compound & space group & system & theory & remark & result \\
\hline
Mn2RuGa3 & P4/mmm & - & LDA (VWN) & - & magnetization M 0.9 μ_B/atom \\
W4Nb7Mo & I4/mmm & - & SevenNet-l3i5 (machine-learned potential) & - & bulk modulus B$_{0}$ 225 GPa \\
PbFCl-type SrFI & - & - & r²SCAN0 & - & computed energy gap 6.6 eV \\
ZrAl3-type Pd$_{3}$In & I4/mmm & - & OFR2 & doubtful: the average over energy may be far from the value at the Fermi level itself, and can even change the other way & mean density of states in a window of roughly ±0.2 eV centred on E$_{F}$ 0.452 states/eV per atom \\
HfZr$_{2}$S$_{3}$Se$_{3}$ & P3m1 & - & HSE06+D3(BJ) & - & computed energy gap 1.3 eV \\
TiMoZn$_{4}$ & F$\bar{4}$3m & - & HSE06 & doubtful: it includes the strain energy of another functional's geometry & ΔH$_{f}$ -0.1 eV atom⁻¹ \\
ScRuCo2C & P4/mmm & -1% biaxial strain in the (001) plane & HSE06 & doubtful & E$_{strained}$ − E$_{unstrained}$ 2.940 meV atom⁻¹; ⟨σ$_{∥}$⟩ (tension positive) -4.263 GPa \\
Hf$_{2}$ZrS$_{6}$ & Cm & - & AM05 & - & hole effective mass (harmonic mean over directions) 0.653 m_0 \\
Pt2CoAl3 & P4/mmm & -1.5% uniaxial strain along [110] & LDA & - & mean density of states in a window of roughly ±0.2 eV centred on E$_{F}$ 0.474 states/eV per atom \\
SrLaAg$_{2}$As$_{2}$ & P$\bar{3}$m1 & - & PET-OMat-S (machine-learned potential) & - & atomic volume 25 Å^3/atom \\
Fe2Ni3Pd & P4/mmm & - & SevenNet-l3i5 (machine-learned potential) & - & ΔH$_{f}$ -0.1 eV atom⁻¹ \\
RbTaSe2 & P-6m2 & - & PET-OMat-S+D3(BJ) (machine-learned potential) & - & bulk modulus B$_{0}$ 66 GPa \\